Computed values

At the ωB97M-V/SMD//B3LYP-D4 with no outer waters level, the aqueous conversion of [Bi(OH)(H2O)5]²⁺ (pentagonal pyramidal, singlet) to [Bi(OH)(H2O)4]²⁺ (square pyramidal, singlet) (balanced with H2O(l)) (remark: not checked against measurements) shows a ΔG⦵ at 25 °C of 4.6 kJ mol⁻¹.

According to r2SCAN-D4/SMD//B3LYP-D4 with no outer waters, the aqueous conversion of [Y(HPO4)(H2O)8]⁺ (capped square antiprismatic, singlet, ligand bound by 1 phosphoryl O, protonated at phosphoryl O) to [Y(HPO4)(H2O)7]⁺ (square antiprismatic, singlet, ligand bound by 1 phosphoryl O, protonated at phosphoryl O) (balanced by liquid water; ligand, in any protonation state: phosphate) (remark: not checked against measurements) has a ΔG⦵ at 25 °C of -6.0 kJ mol⁻¹.

At the ωB97M-V/SMD//B3LYP-D4 with no outer waters level, the aqueous conversion of [Fe(H2PO2)(H2O)5]²⁺ (octahedral, sextet, ligand bound by 1 O) to [Fe(H2PO2)(H2O)6]²⁺ (pentagonal bipyramidal, sextet, ligand bound by 1 O) (balanced by liquid water; ligand, in any protonation state: hypophosphite) (remark: not checked against measurements) shows a ΔG⦵ at 25 °C of 36.3 kJ mol⁻¹.

According to ωB97M-V/SMD//B3LYP-D4 with no outer waters, the aqueous conversion of [AsO2(C2H3O2)(OH)]⁻ (distorted tetrahedral, singlet, ligand bound by 1 carboxyl O) to [AsO(C2H3O2)(OH)3]⁻ (trigonal bipyramidal, singlet, ligand bound by 1 carboxyl O) (balanced by liquid water; ligand, in any protonation state: acetate) (remark: not checked against measurements) has a ΔG⦵ at 25 °C of 8.1 kJ mol⁻¹.

At the ωB97M-V/SMD//B3LYP-D4 with no outer waters level, the aqueous conversion of [Ga(C6H5O7)(OH)(H2O)2]⁻ (octahedral, singlet, ligand bound by 1 alcohol O and 2 carboxyl O, protonated at carboxyl O) to [Ga(C6H5O7)(OH)(H2O)]⁻ (trigonal bipyramidal, singlet, ligand bound by 1 alcohol O and 2 carboxyl O, protonated at carboxyl O) (balanced by liquid water; ligand, in any protonation state: citrate) (remark: not checked against measurements) shows a ΔG⦵ at 25 °C of 1.1 kJ mol⁻¹.

At the LC-ωPBE-D3(BJ)/SMD//B3LYP-D4 with no outer waters level, the aqueous conversion of [ZrCl(OH)(H2O)6]²⁺ (dodecahedral, singlet) to [ZrCl(OH)(H2O)4]²⁺ (octahedral, singlet) (balanced with H2O(l)) (remark: not checked against measurements) shows a ΔG⦵ at 25 °C of -3.2 kJ mol⁻¹.

At the r2SCAN-D4/SMD//B3LYP-D4 with no outer waters level, the aqueous conversion of [Ge(H2PO4)(OH)3(H2O)] (trigonal bipyramidal, singlet, ligand bound by 1 phosphoryl O, protonated at phosphoryl O ×2) to [Ge(H2PO4)(OH)3(H2O)2] (octahedral, singlet, ligand bound by 1 phosphoryl O, protonated at phosphoryl O ×2) (balanced by liquid water; ligand, in any protonation state: phosphate) (remark: not checked against measurements) shows a ΔG⦵ at 25 °C of 20.0 kJ mol⁻¹.

According to r2SCAN-D4/SMD//B3LYP-D4 with no outer waters, the aqueous conversion of [Cu(C5H7NO4)(H2O)]⁻ (distorted T-shaped, singlet, ligand bound by 1 amine N and 1 carboxyl O) to [Cu(C5H7NO4)(H2O)2]⁻ (T-shaped, singlet, ligand bound by 1 amine N) (balanced by liquid water; ligand, in any protonation state: L-glutamate) (remark: not checked against measurements) has a ΔG⦵ at 25 °C of 6.3 kJ mol⁻¹.

At the ωB97M-V/SMD//B3LYP-D4 with no outer waters level, the aqueous conversion of [Ti(HCO3)(OH)3(H2O)2] (distorted octahedral, singlet, ligand bound by 1 O, protonated at O) to [Ti(CO3)(OH)2(H2O)2] (octahedral, singlet, ligand bound by 2 O) (balanced by liquid water; ligand, in any protonation state: carbonate) (remark: not checked against measurements) shows a ΔG⦵ at 25 °C of -3.8 kJ mol⁻¹.

At the PBE0-D3(BJ)/SMD//B3LYP-D4 with no outer waters level, the aqueous conversion of [Sb(C2H4NO2)(OH)2(H2O)] (roughly square pyramidal, singlet, ligand bound by 1 amine N and 1 carboxyl O) to [Sb(C2H4NO2)(OH)2] (seesaw, singlet, ligand bound by 1 amine N and 1 carboxyl O) (balanced by liquid water; ligand, in any protonation state: glycinate) (remark: not checked against measurements) shows a ΔG⦵ at 25 °C of -11.0 kJ mol⁻¹.

According to ωB97M-V/SMD//B3LYP-D4 with no outer waters, the aqueous conversion of [Zn(C6H5O7)(H2O)3]⁻ (octahedral, singlet, ligand bound by 1 alcohol OH and 2 carboxyl O, protonated at coordinated alcohol O) to [Zn(C6H5O7)(H2O)4]⁻ (octahedral, singlet, ligand bound by 1 alcohol OH and 1 carboxyl O, protonated at coordinated alcohol O) (balanced by liquid water; ligand, in any protonation state: citrate) (remark: not checked against measurements) has a ΔG⦵ at 25 °C of 21.7 kJ mol⁻¹.

At the LC-ωPBE-D3(BJ)/SMD//B3LYP-D4 with no outer waters level, the aqueous conversion of [FeCl2(OH)(H2O)]⁻ (distorted tetrahedral, quintet) to [FeCl2(OH)]⁻ (trigonal planar, quintet) (balanced with H2O(l)) (remark: not checked against measurements) shows a ΔG⦵ at 25 °C of 5.9 kJ mol⁻¹.

According to PBE0-D3(BJ)/SMD//B3LYP-D4 with no outer waters, the aqueous conversion of [Bi(NH3)2(OH)(H2O)3]²⁺ (roughly octahedral, singlet) to [Bi(NH3)2(OH)(H2O)2]²⁺ (square pyramidal, singlet) (balanced with H2O(l)) (remark: not checked against measurements) has a ΔG⦵ at 25 °C of -2.7 kJ mol⁻¹.

At the LC-ωPBE-D3(BJ)/SMD//B3LYP-D4 with no outer waters level, the aqueous conversion of [MoO2(OH)(H2O)3]⁺ (distorted octahedral, singlet) to [MoO2(OH)(H2O)2]⁺ (trigonal bipyramidal, singlet) (balanced with H2O(l)) (remark: not checked against measurements) shows a ΔG⦵ at 25 °C of 17.7 kJ mol⁻¹.

According to PBE0-D3(BJ)/SMD//B3LYP-D4 with no outer waters, the aqueous conversion of [MoO2F2(OH)]⁻ (distorted trigonal bipyramidal, singlet) to [MoO2F2(OH)(H2O)]⁻ (octahedral, singlet) (balanced by liquid water) (remark: not checked against measurements) has a ΔG⦵ at 25 °C of 9.1 kJ mol⁻¹.

At the r2SCAN-D4/SMD//B3LYP-D4 with no outer waters level, the aqueous conversion of [Bi(H2PO4)(OH)(H2O)4]⁺ (pentagonal pyramidal, singlet, ligand bound by 1 phosphoryl O, protonated at phosphoryl O ×2) to [Bi(HPO4)(H2O)4]⁺ (octahedral, singlet, ligand bound by 2 phosphoryl O, protonated at phosphoryl O) (balanced by liquid water; ligand, in any protonation state: phosphate) (remark: not checked against measurements) shows a ΔG⦵ at 25 °C of 15.7 kJ mol⁻¹.